Computed values

With r²SCAN+rVV10, we obtain for BaCuSn2 [Cmcm] a flat-surface absorptance averaged over the solar spectrum of 47 %, a −ε_1/ε_2 at 633 nm of 0.00 and a reflectance at 633 nm of 49 %.
With r2SCAN, we obtain for Cu15Si4-type Li15Ge4 a flat-surface absorptance averaged over the solar spectrum of 58 %, a −ε_1/ε_2 at 555 nm of 0.00, a reflectance at 555 nm of 44 %, a visible light transmittance of a film 10 nm thick of 32 %, a difference in reflectivity between polarization directions at a wavelength of 555 nm of 0 points and a second-highest principal plasma energy divided by the highest of 1.
With r2SCAN, we obtain for tetragonal Ca2MgTl3 [P4/mmm, no. 123] a flat-surface absorptance averaged over the solar spectrum of 23 %, a −ε_1/ε_2 at 250 nm of 1.00, a reflectance at 250 nm of 58 % and a visible light transmittance of a film 10 nm thick of 47 %.
With r2SCAN, we obtain for tetragonal Sr3Pd2 [P4/mbm, no. 127] a flat-surface absorptance averaged over the solar spectrum of 46 %, a −ε_1/ε_2 at 633 nm of 0.25, a reflectance at 633 nm of 50 %, a visible light transmittance of a film 10 nm thick of 36 %, a difference in reflectivity between polarization directions at a wavelength of 633 nm of 16 points and a second-highest principal plasma energy divided by the highest of 0.82.
Calculations on Mg2CdIn [I4/mmm] with r2SCAN yield a flat-surface absorptance averaged over the solar spectrum of 16 %, a −ε_1/ε_2 at 250 nm of 4.40, a reflectance at 250 nm of 85 %, a visible light transmittance of a film 10 nm thick of 14 % and a difference in reflectivity between polarization directions at a wavelength of 250 nm of 1 points.
Calculations on trigonal Hg6GeSe [P3m1, no. 156] with r²SCAN+rVV10 yield a flat-surface absorptance averaged over the solar spectrum of 46 %, a −ε_1/ε_2 at 633 nm of 0.11 and a reflectance at 633 nm of 49 %.
With r2SCAN, we obtain for L21 Pd2TiAl a flat-surface absorptance averaged over the solar spectrum of 46 %, a −ε_1/ε_2 at 633 nm of 0.00, a reflectance at 633 nm of 46 %, a visible light transmittance of a film 10 nm thick of 28 %, a difference in reflectivity between polarization directions at a wavelength of 633 nm of 0 points and a second-highest principal plasma energy divided by the highest of 1.
Calculations on cubic NiZnGe [F-43m, no. 216] with r2SCAN yield a flat-surface absorptance averaged over the solar spectrum of 28 %, a −ε_1/ε_2 at 633 nm of 0.58, a reflectance at 633 nm of 55 %, a visible light transmittance of a film 10 nm thick of 40 %, a difference in reflectivity between polarization directions at a wavelength of 633 nm of 0 points and a second-highest principal plasma energy divided by the highest of 1.
With r2SCAN, we obtain for Mg6PtAl2 [P-62m] a flat-surface absorptance averaged over the solar spectrum of 22 %, a −ε_1/ε_2 at 532 nm of 1.19, a reflectance at 532 nm of 77 % and a visible light transmittance of a film 10 nm thick of 16 %.